Calculated properties

Ge3Si (space group P21/m) by HSE06 => ΔEf 0.03 eV atom⁻¹
Pd4CuIn (space group C2/m) by PBEsol => ΔEf -0.30 eV atom⁻¹
Sn2BiSb3Te8 (space group R3m) by HSE06 (remark: doubtful: it includes the strain energy of another functional's geometry) => ΔEf -0.19 eV atom⁻¹
vacancy-ordered double perovskite Rb2SnCl6 (space group Fm-3m) by rev-vdW-DF2 => ΔEf -1.63 eV atom⁻¹; vs experiment: formation enthalpy -1529 kJ/mol (single crystal, 298 K)
ZnSiO3 (space group Ibam) by PBEsol => ΔEf -2.30 eV atom⁻¹; vs experiment: ZnSiO3 (orthorhombic, Pbca): formation enthalpy -1232 kJ/mol
NbMoS2Se2 (space group Imm2) by LDA (remark: doubtful: it includes the strain energy of another functional's geometry) => ΔEf -0.96 eV atom⁻¹
CrNi4 (space group I4/m) by SevenNet-0 (machine-learned potential) => ΔEf -0.07 eV atom⁻¹
CaBiO2I (space group I4mm) by MACE-MPA-0 (machine-learned potential) => ΔEf -1.98 eV atom⁻¹
Pd2AuAg2In2 (space group C2/m) by r2SCAN => ΔEf -0.26 eV atom⁻¹
Mo3S3SeTe2 (space group Cm), two-dimensional crystal, 1 layer by LDA (remark: doubtful: it includes the strain energy of another functional's geometry) => ΔEf -0.70 eV atom⁻¹
HfTi2MoN4 (space group P2/m) by r2SCAN => ΔEf -1.54 eV atom⁻¹
Ti8In (space group I4/mmm) by r2SCAN => ΔEf -0.07 eV atom⁻¹
CdMg4O5 (space group I-4) by r2SCAN => ΔEf -2.55 eV atom⁻¹
LaYP2 (space group R-3m) by PBEsol => ΔEf -1.61 eV atom⁻¹
PuCl3 (space group P63/m) by PET-OMat-S (machine-learned potential) => ΔEf -2.18 eV atom⁻¹; vs experiment: formation enthalpy -230 kcal/mol, or -2.493 eV/atom (298 K)
CsAlSe2 (space group C2/c) by LDA (remark: doubtful: it includes the strain energy of another functional's geometry) => ΔEf -1.16 eV atom⁻¹
Ni4CuAg2 (space group Cmcm) by PBEsol => ΔEf 0.16 eV atom⁻¹
Bi2S2Se (space group R-3m) by r2SCAN+D4 => ΔEf -0.45 eV atom⁻¹
Ti3CrCuTe8 (space group R3m) by vdW-DF-C09 (remark: doubtful: it includes the strain energy of another functional's geometry) => ΔEf -0.45 eV atom⁻¹
SrMgSn (space group Pnma) by r2SCAN+rVV10 (remark: doubtful: it includes the strain energy of another functional's geometry) => ΔEf -0.67 eV atom⁻¹
CaCuAl (space group Pnma) by GAM (remark: doubtful: it includes the strain energy of another functional's geometry) => ΔEf 0.10 eV atom⁻¹
Sr3LiPd3 (space group Cmcm) by PET-MAD-S 1.6 (machine-learned potential) => ΔEf -0.57 eV atom⁻¹
Ti2MoSb (space group P4/mmm) by PBEsol => ΔEf -0.37 eV atom⁻¹
ZrTiSiGe (space group Pm) by HSE06 (remark: doubtful: it includes the strain energy of another functional's geometry) => ΔEf -0.81 eV atom⁻¹
Ti5Sb3 (space group I4/mcm) by r2SCAN+rVV10 => ΔEf -0.55 eV atom⁻¹
β-NaGaO2 by HSE06 => ΔEf -1.94 eV atom⁻¹
Zr4InSiC2 (space group P-6m2) by HSE06 (remark: doubtful: it includes the strain energy of another functional's geometry) => ΔEf -0.87 eV atom⁻¹
Sr2Sn3O8 (space group C2/m) by MACE-MPA-0 (machine-learned potential) => ΔEf -2.28 eV atom⁻¹
MoNiAu2 (space group P4mm) by PBEsol => ΔEf 0.04 eV atom⁻¹
Pd3Te4 (space group C2/m) by SG4 (remark: doubtful: it includes the strain energy of another functional's geometry) => ΔEf -0.37 eV atom⁻¹
CaPt2AlSi (space group P4/nmm) by r2SCAN => ΔEf -1.09 eV atom⁻¹
Nb6WIr (space group Amm2) by PBEsol => ΔEf -0.21 eV atom⁻¹